Simulation summary

| Compound | Symmetry | System | Theory | Remark | Result |
|---|---|---|---|---|---|
| gas-phase reaction AlH2(tBu) → AlH3 + Me2C=CH2 | - | - | transition-state theory on ωB97M-V//PBE0-D3(BJ) | not checked against measurements | log10 of the high-pressure rate constant in s⁻¹ (200 °C) -0.8; log10 of the high-pressure rate constant in s⁻¹ (300 °C) 1.5; log10 of the high-pressure rate constant in s⁻¹ (400 °C) 3.2 |
| rutile TiO₂ with 1 Ti replaced by Al and 1 interstitial hydrogen in a supercell of 8 formula units | - | lowest arrangement found, (001) film at +2% biaxial strain, space group P1, the ideal rutile cell's axes a ≤ b, single domain at 0 K and fixed strain | LDA | the same calculation in r2SCAN+rVV10 missed its lab check; undoped rutile TiO2 comes out much too soft | lowest principal static permittivity 72.5; middle principal static permittivity 92.6; highest principal static permittivity 160 |
| 4H-SiC | - | O-Be pair (Oᵢ–Be_Si), 4H polytype, charge -2, Cs symmetry, local vibrational mode: the 2nd highest of 5, mostly of atoms other than the defect's O and Be | r²SCAN | - | harmonic wavenumber 1015 cm-1; harmonic wavenumber (¹³C in place of ¹²C at a C 1.87 Å from the defect's Be) 988 cm-1 |
| Zr-doped wurtzite GaN with Zr on 12.5% of cation sites and charge-compensating vacancies on 4.17% of cation sites | - | stress-free, one quasi-random Ga40Zr6N48 cell | r²SCAN | not checked against measurements | lattice constant a 3.249 Å; lattice constant c 5.176 Å |
| diamond cubic Si | Fd-3m | C on Si's site next to Zn on Si's site, charge 0, spin 1, about C3v symmetry, nucleus: Si with 3 Si at 2.35 Å and 1 Zn at 2.55 Å, with the most spin, mean of 3 alike | HSE06 | the isotropic part lacks core polarization | isotropic ²⁹Si hyperfine coupling a -59.1 MHz; axial ²⁹Si hyperfine coupling b (A∥ = a + 2b) -16.9 MHz |
| heavily cerium-doped SnO₂ (P42/mnm) with 2.08% tin-site substitution (5.7×10²⁰ cm⁻³) | - | periodic array of neutral dopants, at the undoped r2SCAN lattice, no spin-orbit coupling | TASK on r²SCAN geometries | not checked against measurements | number of free carriers per dopant in the host's bands 0.00 |
| B out-diffusion at the Ru(0001) surface | - | 1.7 B atoms/nm², from its most stable site up to 2.15 Å deep to that on the surface | rev-vdW-DF2 | not checked against measurements | overall barrier (without zero-point energy) 1.11 eV; zero-point correction to the barrier 0 eV; rate prefactor (300 °C) 5.9e+12 s⁻¹ |
| free-standing (110) film of 3 cation layers cut from zinc blende (F-43m) GaN | - | indexed on a 4.5 × 4.5 × 4.5 Å cell, bare | r²SCAN+rVV10 | this method missed its lab check | change from the bulk in the spacing between cation layers 1 and 2 (counted from the surface, mean of both faces) -10.0 % |